Computed values

Q: What does PBEsol ΔSCF on r2SCAN+rVV10 geometries give for a surface Hf atom (bonded to 5 O, and to Cl of the adsorbate; 0.6 Å below the adsorbate-free surface's top heavy atom) beside intact adsorbed ZrCl4 on HfO2(001) (monoclinic, clean surface) (coverage 0.95 per nm²) (remark: its lab check passed, but had no case like this; the surface is metastable, as it has a lower form; partly dissociated, with a bond stretched by over 18%; a bond of the surface opens; less sure for a transition metal in a compound)?
A: The core-level Hf 4f7/2 binding-energy shift (relative to the substrate's own line) is 0.21 eV.